| crystal | system | functional | remark | interatomic distance between bonded O and Si atoms [Å] | d(O–C_ads) [Å] |
|---|---|---|---|---|---|
| dried amorphous SiO2, with strained, exposed Si and 1.4 free OH per nm² | surface O atom (bonded to Si, and to C of the adsorbate; 1.8 Å below the adsorbate-free surface's top heavy atom) beside reacted CoCp(CO)2 (inserted into a surface Si-O bond), coverage 0.69 per nm² | r²SCAN+rVV10 | one small patch, and a learned potential made the glass; the surface is metastable, as it has a lower form; other products may be lower | 1.67 | 1.37 |